DFT results

formula & system & functional & remark & lowest single-hop barrier (charge 0, the O-O bond passes to another pair of O) [eV] \\
\hline
oxygen interstitial (O_i) in low-density amorphous InGaZnO$_{4}$, density 5.24 g/cc & average over sites & HSE06 (relaxed in HSE06) & a learned potential made the glass; not checked against measurements; it may sooner change its charge at most sites; a lower hop is often missed & 1.46 \\